| crystal | space group | system | method | remark | highest Γ-point phonon frequency [cm^-1] |
|---|---|---|---|---|---|
| CdGeO3 | No. 167 | +2% biaxial strain in the (0001) plane | GGA-PBEsol | without LO-TO splitting | 680 |